formula & space group & system & method & remark & result \\
\hline
4H-SiC(000$\bar{1}$) with H on all other sites & - & reaction Si2H6(g) → SiH3* + SiH3* (dissociative adsorption) at two neighbouring top atoms (bare C and bare C), 0.98 nm² simulation cell & r2SCAN+rVV10 & - & change in zero-point energy on adsorption, before reaction 0.02 eV; ZPE(product) − ZPE(separated reactants) 0.16 eV \\
Ru & Fm-3m & in shear on (110) along [1-10], other stresses relaxed & r2SCAN & past the first instability in r2SCAN & ρv² of the slowest elastic wave under 14% shear strain 126.6 GPa; ρv² of the slowest elastic wave under 24.5% shear strain 42.4 GPa \\